Simulation summary

| Compound | Symmetry | Method | Result |
|---|---|---|---|
| SrCa<sub>7</sub>Mn<sub>5</sub>Ti<sub>3</sub>O<sub>22</sub> | P1, no. 1 | r²SCAN+U | valence band effective density of states N<sub>v</sub> at room temperature 7.4e+19 cm⁻³; ΔE to next VB (same spin) 0.06 eV; magnitude of the VBM offset between spin channels 0.26 eV |
| Ti<sub>3</sub>BBi | Cmcm, no. 63 | r2SCAN meta-GGA | dip position in the reflection spectrum 430 nm; dip reflectance 43 % |
| LiIrCl6 | C2 | r²SCAN+rVV10 | ΔH<sub>f</sub> -0.96 eV/atom |
| PON | P1, no. 1 | r2SCAN meta-GGA | P–N nearest-neighbor distance 1.54 angstrom; P–O nearest-neighbor distance 1.56 angstrom |
| LiHC<sub>2</sub>O<sub>2</sub> | P-1, no. 2 | r²SCAN shifted to the HSE06 gap | long-wavelength limit of the optical refractive index n<sub>∞</sub> 1.69; electronic contribution to the dielectric constant 2.86; real part of the complex refractive index at 589 nm 1.73; Δn(λ → ∞) 0.405; refractive-index anisotropy at 589 nm 0.455; ν<sub>d</sub> 24 |
| LaCu2Zn10 | Fmmm | r2SCAN meta-GGA | cell volume per atom 15.3 Å^3/atom |
| RbAg<sub>2</sub>U<sub>2</sub>S<sub>6</sub> | P-1, no. 2 | r²SCAN+rVV10 | ΔH<sub>f</sub> -1.20 eV/atom |
| Zr3Co2PtAl3 | P-62m | r2SCAN meta-GGA | aluminum 3p occupation number per atom 2.4; occupied Al 3p band center relative to the Fermi level -2.94 eV |